Simulation summary

Compound & Space group & System & Method & Computed VBM–CBM gap [eV] \\
\hline
Y$_{4}$PdZn & P4/mmm & - & HSE06 & 0.0 \\
TlAlS$_{2}$ & I-4m2 & in the KAlS$_{2}$ lattice & r2SCAN & 2.0 \\
BeLiVO4 & I-4 & - & DD-RSH-CAM & 7.5 \\
NaTl$_{2}$NbSe$_{4}$ & I-42m & - & HSE06 & 2.4 \\